Simulation summary

Within DFT-LDA, a tetragonal P42/nmc ZrO2 supercell with substitutional Ge clustered on adjacent positions making up 12.5% of the cation sublattice (Zr28Ge4O64 cell at its equilibrium lattice parameters) (remark: the same calculation in r2SCAN+rVV10 missed its lab check) is found to have an average clamped static dielectric constant of 34.3, a smallest principal static relative permittivity, strain-clamped of 20.4, a second-largest principal static permittivity at constant strain of 39.4 and a largest principal static εr at constant strain of 43.0.